Calculated properties

Task: estimate the HSE06 ΔSCF on r2SCAN geometries result for the complex formed by a P-on-Si substitution and an O-on-N substitution (P_Si–O_N) in β-silicon nitride (charge -2, on the N site with 3 Si at 1.73 Å, atom: O with 2 Si at 1.63 Å, part of the defect) (remark: such values missed their lab check).
Answer: core-level O 1s binding-energy shift (relative to O on N's site at charge +1) -3.41 eV

Task: estimate the HSE06 ΔSCF on r2SCAN geometries result for an O atom (neighbours Ga at 1.85 Å (which has 4 O), Zn at 1.90 Å (4 O), Ga at 1.90 Å (4 O)) in a-In–Ga–Zn–O with cation ratio In:Ga:Zn = 1:3:6 (defect-free, quenched sample 4) (remark: not checked against measurements; a learned potential made the glass).
Answer: core-level O 1s binding-energy shift (relative to its element's mean in the defect-free film) 0.56 eV

Q: What does PBEsol ΔSCF on HSE06 geometries give for an O atom (bonded to 1 Si at 1.60 Å and 1 Hf at 1.95 Å with an angle of 130°; 0.8 Å into the amorphous SiO2 from the SiO2/HfO2 interface nearest the channel's lower face) in a stack of HfO2/nitrided SiO2 on Si(001) (remark: atoms' shifts narrowly missed their lab check; one small model of the interface)?
A: The core-level O 1s binding-energy shift (relative to the mean line inside the amorphous SiO2 on the channel's upper face) is -0.79 eV, the initial-state part of the O 1s shift (relative to the mean line inside the amorphous SiO2 on the channel's upper face) is -0.40 eV and the final-state (screening) part of the O 1s shift (relative to the mean line inside the amorphous SiO2 on the channel's upper face) is -0.39 eV.

Task: estimate the LAK ΔSCF on r2SCAN geometries result for an O atom (neighbours In at 2.11 Å (which has 5 O), In at 2.12 Å (5 O), In at 2.13 Å (6 O), Zn at 2.15 Å (4 O); 2.58 Å from the defect) at an O vacancy holding one H (charge +1; as H on metal; the missing O was bonded to 3 In and 1 Zn; nearest metals Zn at 1.9 Å, In at 2.1 Å, In at 2.2 Å, In at 2.4 Å and In at 3.6 Å) in a-In–Ga–Zn–O with cation ratio In:Ga:Zn = 4:1:1 (remark: not checked against measurements; a learned potential made the glass; without the cell's charged background, about 0.2 eV higher per unit of positive charge).
Answer: core-level O 1s binding-energy shift (relative to its element's mean in the defect-free film) 0.41 eV

Q: What does r2SCAN ΔSCF give for an O atom (of a hydroxyl; neighbours Ga at 1.86 Å (which has 4 O), Ga at 1.93 Å (4 O); H at 0.997 Å; 1.0 Å from the defect) at interstitial H (charge +1; as a hydroxyl; nearest metals Ga at 2.4 Å, Ga at 2.5 Å, Zn at 2.9 Å, Zn at 3.1 Å and Ga at 3.2 Å) in amorphous InGaZnO4 of low density (5.24 g/cm³) (remark: a learned potential made the glass; without the cell's charged background, about 0.2 eV higher per unit of positive charge)?
A: The core-level O 1s binding-energy shift (relative to its element's mean in the defect-free film) is 1.93 eV.

Task: estimate the HSE06 ΔSCF result for an O atom (bonded to 2 Al at 1.74 to 1.79 Å and 1 Ga at 1.92 Å; 0.6 Å into the amorphous Al2O3 from the interface) in a stack of cation-terminated In0.5Ga0.5As(001)/Al2O3 heterostructure (remark: atoms' shifts narrowly missed their lab check; one small model of the interface; the alloy is an ordered stand-in).
Answer: core-level O 1s binding-energy shift (relative to the mean line inside the amorphous Al2O3) 0.11 eV

Task: estimate the r2SCAN ΔSCF on r2SCAN+rVV10 geometries result for an O atom (in ClMoO2; bonded to Mo, and to Y of the surface) of reacted MoO2Cl2 (split into ClMoO2 (on O and Y) and Cl (on Y)) on C-type (bixbyite) Y2O3(111) without adsorbates (coverage 0.52 per nm²) (remark: not checked against measurements; other products may be lower; less sure, as electrons probably drifted into a level that the hole pulls down).
Answer: core-level O 1s binding-energy shift (relative to O bonded to Mo in gaseous MoO2Cl2) -3.52 eV and final-state (screening) part of the O 1s shift (relative to O bonded to Mo in gaseous MoO2Cl2) -1.45 eV

Q: What does r2SCAN ΔSCF on r2SCAN+rVV10 geometries give for an O atom (in C3H8AlO2; bonded to H and Al) of the adsorbed product of the step O-AlMe(OiPr)* + H2O → O-Al(OH)(OiPr)* + CH4 (earlier: AlMe2(OiPr) monomer binds at O-H and loses Me as CH4) on (101) face of alpha-cristobalite SiO2 carrying 4.9 hydroxyls per square nanometre as single silanols (coverage 0.61 per nm²) (remark: not checked against measurements; the product may have lower forms)?
A: The core-level O 1s binding-energy shift (relative to O bonded to 2 H in gaseous H2O) is -2.63 eV, the initial-state part of the O 1s shift (relative to O bonded to 2 H in gaseous H2O) is -0.82 eV and the final-state (screening) part of the O 1s shift (relative to O bonded to 2 H in gaseous H2O) is -1.81 eV.